* Hg2Cd3S2Te3 (R3m): PET-OMat-S (machine-learned potential) volume per atom 32.4 Å^3/atom
* La4RuIr (Cmmm): vdW-DF volume per atom 34.4 Å^3/atom